DFT results

r2SCAN predicts that Cu3Au-type Ir$_{3}$Ti has an E$_{form}$ of -0.8 eV per atom.
r2SCAN gives monoclinic Ti$_{4}$Tl$_{2}$O$_{9}$ (C2/m, no. 12) an E$_{form}$ of -2.8 eV per atom.
r2SCAN gives triclinic WRu$_{5}$Ca$_{24}$O$_{36}$ (P$\bar{1}$, no. 2) an E$_{form}$ of -2.7 eV per atom.
r2SCAN predicts that Pb3TiO5 (P21) has an E$_{form}$ of -1.9 eV per atom.
r2SCAN predicts that Ti3P-type Nb$_{3}$Si has an E$_{form}$ of -0.5 eV per atom.
r2SCAN predicts that monoclinic sodium ditellurite (C2/c, no. 15) has an E$_{form}$ of -1.4 eV per atom.
r2SCAN+rVV10 predicts that hexagonal OsBa$_{3}$N$_{3}$ (P6$_{3}$/m, no. 176) has an E$_{form}$ of -0.8 eV per atom.
r2SCAN predicts that hexagonal InNdCa (P6$_{3}$/mmc, no. 194) has an E$_{form}$ of -0.6 eV per atom.
r2SCAN gives KCuHf2Se5 (Cmcm) an E$_{form}$ of -1.4 eV per atom.
r2SCAN+rVV10 gives monoclinic Mo$_{11}$Hf$_{6}$PtO$_{48}$ (Cm, no. 8) an E$_{form}$ of -2.4 eV per atom.
r2SCAN predicts that orthorhombic LuPrO$_{3}$ (Pnma, no. 62) has an E$_{form}$ of -3.7 eV per atom.
r2SCAN predicts that cubic GaRhY$_{2}$ (Fm$\bar{3}$m, no. 225) has an E$_{form}$ of -0.7 eV per atom.
r2SCAN0 gives triclinic Ca$_{7}$MnO$_{16}$ (P1, no. 1) an E$_{form}$ of -2.0 eV per atom.
r2SCAN+rVV10 predicts that cubic AlNi$_{6}$V (Fm$\bar{3}$m, no. 225) has an E$_{form}$ of -0.3 eV per atom.
r2SCAN gives monoclinic Zn$_{3}$MgO$_{4}$ (Cm, no. 8) an E$_{form}$ of -1.9 eV per atom.
r2SCAN+U gives Ca4MnO5 (I4/m) an E$_{form}$ of -3.0 eV per atom.
r2SCAN predicts that RhPd (R-3m) has an E$_{form}$ of 0.0 eV per atom.
r2SCAN+rVV10 predicts that ZrSnF6 (P2/c) has an E$_{form}$ of -3.5 eV per atom.
rev-vdW-DF2 predicts that 1T-tantalum disulfide has an E$_{form}$ of -1.1 eV per atom. Measurements on TaS2 (hexagonal) find a formation enthalpy of -354 kJ/mol, or -1.223 eV/atom (298 K).
r2SCAN+rVV10 predicts that tetragonal TaRu$_{2}$Ge (I4/mmm, no. 139) has an E$_{form}$ of -0.4 eV per atom.
r2SCAN gives tetragonal Nb$_{2}$SrRb$_{2}$O$_{7}$ (I4/mmm, no. 139) an E$_{form}$ of -2.9 eV per atom.
r2SCAN gives Mo3Zn3C (Fd-3m) an E$_{form}$ of -0.1 eV per atom.
r2SCAN+rVV10 predicts that orthorhombic Ni$_{3}$Tl$_{2}$S$_{4}$ (Fmmm, no. 69) has an E$_{form}$ of -0.5 eV per atom.
r2SCAN+rVV10 gives orthorhombic NbSe$_{5}$ (Cmcm, no. 63) an E$_{form}$ of -0.5 eV per atom.